Compound & Symmetry & Theory & Result \\
\hline
C$_{28}$H$_{38}$Br$_2$Cu$_2$N$_2$P$_2$PtS$_2$ & P-1, #2 & r2SCAN+rVV10 & m* of holes at 14° from the normal to (100) 1.8 mₑ; m$_h$* at 23° from [01−1] 4.4 mₑ \\
Ra$_2$Cu$_3$O$_4$Br$_2$ & I4/mmm, #139 & r2SCAN+U & magnetic polarization J 0.048 T \\